Simulation summary

Q: What does HSE06-D3(BJ)//r2SCAN+rVV10 give for the reaction Hf* + F* + H(Me2amd)(g) → Hf(Me2amd)* + HF(g) (Me2amd = N,N'-dimethylacetamidinate) at a top Hf atom (originally bonded to 6 F) on HfF4(100) (1.52 nm² cell) (remark: not checked against measurements)?
A: The ligand uptake energy (negative = exothermic) is -0.52 eV.

Q: What does rev-vdW-DF2//r2SCAN+rVV10 give for the reaction Zr* + PMe3(g) → Zr(PMe3)* at a top Zr atom (originally bonded to 6 F) on β-ZrF4(-111) slab (1.80 nm² cell) (remark: not checked against measurements; a state may be metastable)?
A: The ligand uptake energy (negative = exothermic) is -1.03 eV.

Q: What does rev-vdW-DF2//r2SCAN+rVV10 give for the reaction AlH2* + F* + H2(g) → AlH3* + HF(g) at a top Al atom (originally bonded to 5 F) on α-AlF3(01-12) at its fivefold-coordinated site (1.92 nm² cell) (remark: not checked against measurements)?
A: The ligand uptake energy (negative = exothermic) is 2.17 eV.

Task: estimate the RPBE//r2SCAN+rVV10 result for the reaction ZrCl* + F* + HCl(g) → ZrCl2* + HF(g) at a top Zr atom (originally bonded to already come out onto the surface, 6.4 Å from its site, and has 6 F) on fluorinated monoclinic ZrO2(-111), with 18.0 F per nm² (in a rebuilt form of the surface, 1.33 nm² cell) (remark: not checked against measurements; the surface has many rebuilt forms, and lower ones may exist; the surface is metastable, as it has a lower form).
Answer: ligand uptake energy (negative = exothermic) 0.33 eV